DFT results

Hf(cyclo[CCHCHCHCH])(N(CH3)2)3 adsorbed on Si-terminated HfSi(210) (axes b < c < a) by rev-vdW-DF2 (remark: an adsorbate's ring lies on the surface, and has nearly left its metal) => longest Hf-N bond length in the adsorbate 2.26 Å, longest C-N bond length in the adsorbate 1.49 Å, internal Hf-C bond length of the adsorbate 2.35 Å, length of the longest C-C bond within the adsorbed species 1.46 Å
amorphous phase of In-Ga-Zn-O with 4:1:1 cation stoichiometry, O atom (bonded to 1 In, 1 Ga and 1 Zn; 2.60 Å from the defect) at interstitial H (charge -1; as H on metal; nearest metals In at 1.8 Å, Zn at 2.0 Å, In at 2.6 Å, Ga at 3.0 Å and Ga at 3.2 Å) by LAK on r²SCAN geometries (remark: such values missed their lab check; a learned potential made the glass; usually not the lowest form at this charge) => electric quadrupole coupling constant C_Q of the O-17 nucleus 5.49 MHz
amorphous phase of In-Ga-Zn-O with 1:4:1 cation stoichiometry, In atom (bonded to 6 O; 3.26 Å from the defect) at interstitial H (charge -1; as H on metal; nearest metals Zn at 1.7 Å, Zn at 1.7 Å, Ga at 2.6 Å, Ga at 3.1 Å and In at 3.3 Å) by r2SCAN (remark: such values missed their lab check, which had only other elements; a learned potential made the glass; usually not the lowest form at this charge) => C_Q(¹¹⁵In) -136 MHz, η_Q 0.22
2D SiGeTe2 (SnS prototype), top Si+Te, bottom Ge+Te, relaxed from a polar start by PBEsol with spin-orbit coupling (remark: not checked against measurements; another form is lower than the polar one) => VBM relative to the vacuum level above, at 0.74 of the Γ–X line measured from Γ -3.885 eV, conduction band minimum at 0.85 of the way along Γ–Y relative to the top vacuum level -3.503 eV
w-AlN, pair made of an Al vacancy and Si substituting for Al, charge 0, spin 1, about C1 symmetry, nucleus: N with 3 Al at 1.87 to 1.89 Å, with the most spin by DD-PBE0 on HSE06 geometries => a_iso(¹⁴N) 14.5 MHz, dipolar hyperfine coupling T of ¹⁴N (A∥ = A_iso + 2T) 18.2 MHz, quadrupolar coupling constant C_Q for nitrogen-14 5.38 MHz, net unpaired spin inside the atomic Voronoi polyhedron 0.806 electrons
Mo((CH3)3CN)2(N(CH3)2)2 adsorbed on Mo(321) precovered with 16.2 B per nm², 1.67 nm² cell by rev-vdW-DF2 (remark: this method missed its lab check on clean surfaces; an adsorbed state may be short-lived) => E_ads (negative if bound) -4.21 eV
surface reaction AlCl3(ads) + NiCl2(ads) → AlCl4(ads) + NiCl(ads) on Al-terminated NiAl(100) by optB88-vdW//rev-vdW-DF2 (remark: this method puts whole depositions too far uphill) => ΔE of reaction with adsorbates at infinite separation 0.25 eV
Ag/Cu(110) (single adatom) by RPBE (remark: the same calculation in r2SCAN+rVV10 missed its lab check on metal adatoms) => adatom adsorption energy E_ads (gas-phase atom as zero, negative if bound) -2.074 eV
Ru [Fm-3m, cubic], under a constant hydrostatic tension of 2 GPa, in tension along [111], other stresses relaxed, stress and strain counted from the hydrostatic state by r2SCAN (remark: past the first instability in r2SCAN) => interatomic distance for the most elongated Ru–Ru neighbor pair under 20% tensile strain 3.029 Å, interatomic distance for the most elongated Ru–Ru neighbor pair under 22.5% tensile strain 3.075 Å
unmodified niobium (110), ordered monolayer of the thiol C8H18S (R-SH → RS* + ½ H2, R = octyl) by optB88-vdW on rev-vdW-DF2 geometries (remark: this kind of calculation missed its lab check) => most stable coverage by energy per molecule (among 3.72, 4.34 and 5.21) 4.34 molecules/nm²
glassy In2O3, O atom (bonded to 4 In at 2.18 to 2.28 Å) (the higher in coupling of 2 such), defect-free, quenched sample 5 by r²SCAN with semicore states (remark: such values missed their lab check; a learned potential made the glass; the sign means little, as η is near 1) => electric quadrupole coupling constant C_Q of the O-17 nucleus 2.44 MHz
rutile (TiO2), Tc substituting for Ti, net spin 3 μB at charge 0 and 2 μB at charge -1 by HISS (remark: a lower electronic state was found; depends on the cell's size; the host also self-traps holes; such barriers missed their lab check, and real ones can be far lower) => classical hole-capture energy barrier from the crossing of the configuration-coordinate curves, initial charge -1 1.76 eV, nonradiative hole capture barrier in the Marcus approximation, charge state -1 before capture 1.78 eV